First-principles data

N on a lattice site complexed with Si on a lattice site (N_Ge–Si_Ge) in diamond-cubic germanium (Fd-3m, no. 227) (at the measured lattice, charge 0, spin 1/2, about Cs symmetry, nucleus: Ge with 3 Ge at 2.44 to 2.45 Å, with the most spin) was studied in HSE (remark: the isotropic part lacks core polarization), where its principal ⁷³Ge hyperfine value (smallest in size) equals -131 MHz, its principal ⁷³Ge hyperfine value (middle in size) equals -132 MHz and its principal ⁷³Ge hyperfine value (largest in size) equals -201 MHz.